compound, space group, case, theory, remark, result
Ta4NiCo, No. 97, +1.5% strain applied along the [001] axis, PBEsol, -, density of states within about 0.2 eV of the Fermi energy 0.947 states/eV per atom; strain energy 3.461 meV atom⁻¹; stress along the uniaxial loading direction (positive for tension) 4.815 GPa
MgAg2SnTe4, No. 121, -, WC, doubtful: it includes the strain energy of another functional's geometry, formation energy from the elements -0.24 eV/atom
Li2CdPbBr6, No. 146, -, LDA, doubtful, me* 0.60 mₑ
BaAgGa3, No. 107, -, HSE06, without LO-TO splitting, maximum zone-center phonon frequency (no LO-TO splitting) 161 1/cm
LiScAuIn, F-43m, -, PBEsol, -, bulk modulus 93 GPa
TaMo5, No. 65, 10 GPa, LDA, -, density of states within about 0.2 eV of the Fermi energy 0.506 states/eV per atom
Cd2GeSiAsP3, No. 1, -, PET-OMAD-S (machine-learned potential), -, Hill shear modulus 33.78 GPa; Hill-averaged Young's modulus 87.78 GPa; maximum phonon frequency at Γ (simulation cell) 452.6 1/cm; energy relative to the composition-weighted average of Cd2GeSiP4 and Cd2GeSiAs4 in their I-4 forms 1.918 meV atom⁻¹; polycrystalline Poisson's ratio ν (Hill average) 0.299; polycrystalline longitudinal elastic wave velocity vl 5.050 km/s
KBaBO3, No. 12, -, HSE06, doubtful, mh* (harmonic average over directions) 3.713 mₑ
Ta2W2Mo, No. 107, +2% strain applied along the [100] axis, SevenNet-l3i5 (machine-learned potential), -, strain energy 3.120 meV atom⁻¹; stress along the uniaxial loading direction (positive for tension) 2.937 GPa
Ge2SnS2Te, No. 156, -, HSE06, -, V/N 24.6 Å3/atom
Ag4Sn2Se3STe2, P1, -, GW (G0W0 from r2SCAN), -, calculated band gap 0.62 eV
scandium oxysulfide (Sc2O2S), No. 164, -, PBEsol, without LO-TO splitting, maximum zone-center phonon frequency (no LO-TO splitting) 503 1/cm
TiVRhPt, No. 47, -, HISS, -, calculated band gap 0.00 eV
Sn3C2Ge, Imm2, -, PBEsol, -, V/N 19.4 Å3/atom
MgBeZn2O4, No. 121, -, SevenNet-l3i5 (machine-learned potential), -, bulk modulus 142 GPa
Zr3SiS, No. 63, -, HSE06, -, formation energy from the elements -1.21 eV/atom
CaSnF6, No. 225, -, LDA, -, calculated smallest valence-to-conduction band gap at the same k-point 5.480 eV
ZnCd4Se5, No. 160, -, PET-MAD-S 1.6 (machine-learned potential), -, bulk modulus 50 GPa
Cr7Ir, No. 139, -, mBEEF, doubtful, formation energy from the elements 0.00 eV/atom
AlSn3Cu2, No. 42, -, MACE-MPA-0 (machine-learned potential), -, V/N 19.9 Å3/atom
BeCd4Se3Te2, No. 44, -, r2SCAN, -, me* 0.12 mₑ
ZrTiZn, No. 107, -, PET-OMat-S (machine-learned potential), -, Hill shear modulus 45.81 GPa; Hill-averaged Young's modulus 118.7 GPa; elastic modulus C11 147.0 GPa; elastic modulus C12 62.44 GPa; elastic modulus C13 81.83 GPa; elastic modulus C33 127.0 GPa
VCrIr3Co3, No. 187, -, PBEsol+SOC, "doubtful: the run may have ended in a false, metastable or unconverged electronic or spin state", magnetic moment 0.03 Bohr magnetons per atom
TiSiC2, No. 160, ε_biax = +1% in the (0001) plane, LDA, -, strain energy 2.984 meV atom⁻¹; average in-plane stress (tensile positive) 4.168 GPa
HfCu2, No. 191, -, PET-OMat-S (machine-learned potential), without LO-TO splitting, maximum zone-center phonon frequency (no LO-TO splitting) 231 1/cm
lithium peroxide (LiO), No. 136, 6 GPa, r2SCAN, -, static dielectric constant κ 6.7
BaMgO2, P3121, -, HSE06, -, V/N 16.9 Å3/atom
Sn2GeSi, No. 115, 4 GPa, r2SCAN, -, ΔV/V0 -5.683 %
HfAlC2, P4/mmm, -, LDA, -, formation energy from the elements -0.07 eV/atom
Hg3BiClI2, No. 6, -, PBEsol, doubtful, lowest ω_opt(Γ) (< 0 if imaginary) -34.13 1/cm
CaCd2La, Fm-3m, -, LDA, -, formation energy from the elements -0.38 eV/atom
GaBF4, No. 121, -, PBEsol, -, mh* (harmonic average over directions) 3.100 mₑ; Hill shear modulus 4.46 GPa; Hill-averaged Young's modulus 12.52 GPa; elastic modulus C11 24.21 GPa; elastic modulus C12 21.27 GPa